Computed values

Within r2SCAN + T-matrix, Pt_Si in 4H-silicon carbide [P63mc, hexagonal] (4H, Si(h) site, charge state -1, 3 unpaired electrons) (remark: not checked against measurements; the defect's scattering is probably a little low; a charged defect's resonance can depend on the cell's size; leaves out scattering by the defect's spin or reorientation) is found to have a lowest frequency of resonant phonon scattering, identified from phase shifts, sharp or broad of 3.0 THz.
Within PBEsol (partly with r2SCAN force constants) + T-matrix, Er on Zn's site in ZnInGaO4 [R3m] (ordered model, charge +1) (remark: not checked against measurements; the defect's scattering is probably a little low; a charged defect's resonance can depend on the cell's size; the real, disordered material conducts heat much less well) is found to have a lowest frequency of resonant phonon scattering, identified from phase shifts, sharp or broad of 2.3 THz.
Within HSE06 (partly with r2SCAN force constants) + T-matrix, S on Si's site in diamond cubic Si [Fd-3m] (neutral) (remark: not checked against measurements; rough, as its electronic state depends on the k-points; the force constants are rough) is found to have a lowest frequency of resonant phonon scattering, identified from phase shifts, sharp or broad of 2.7 THz.